Calculated properties

r2SCAN meta-GGA predicts that interstitial H at the perfect screw dislocation in cubic InP (space group F4̄3m, No. 216) (Burgers vector 1/2⟨110⟩, line along ⟨110⟩, core structure: glide set, reconstructed with a double period, one defect per 16.7 Å of line) has a nearest-neighbour distance of H in the bulk, charge state +1 of 1.42 Å and a Löwdin charge of H in the bulk, charge state +1 of -0.02 e.